Simulation summary

DFT (r2SCAN) predicts that SnCo4MnHf2 [Fd-3m, No. 227] has a largest atomic magnetic moment of 3.57 Bohr magnetons, a μ_0M_s of 0.71 T, a magnitude of the spin polarization at the Fermi level of 100 % and an energetic preference for ferromagnetism over the lowest-lying alternative ordering of 70 meV per magnetic atom.
DFT (r2SCAN) gives U4BeSi3 [I4/mcm] a largest atomic magnetic moment of 1.76 Bohr magnetons, a μ_0M_s of 0.00 T, a magnitude of the spin polarization at the Fermi level of 0.0 % and an energetic preference for ferromagnetism over the lowest-lying alternative ordering of -27 meV per magnetic atom.